First-principles data

Calculations on an O atom (neighbours Ga at 1.93 Å (which has 4 O), Ga at 1.98 Å (5 O), Zn at 2.06 Å (4 O), In at 2.33 Å (6 O); 2.44 Å from the defect) at an O vacancy (charge 0; the missing O was bonded to 1 In, 1 Ga and 2 Zn; nearest metals Zn at 1.4 Å, Zn at 1.7 Å, In at 2.3 Å, Ga at 2.7 Å and Ga at 3.1 Å) in a-InGaZnO4 obtained at a quenching rate of 3 K ps⁻¹ with r2SCAN with a full core hole (remark: such values missed their lab check; a learned potential made the glass; includes a lasting rearrangement of the glass) yield a ΔE_onset (O K-edge XAS, relative to the same atom without the defect) of -0.10 eV and an O K-edge XANES centroid shift (same atom, with defect minus without) of -0.27 eV.